Formula & Symmetry & Method & Bulk resistivity times mean free path along the axis where the product is largest [×10⁻¹⁶ Ω m²] \\
\hline
chromium monosilicide (CrSi) & P4/nmm & r2SCAN & 30.1 \\
Ni2Sr2Zn & C2/c & r2SCAN & 27.1 \\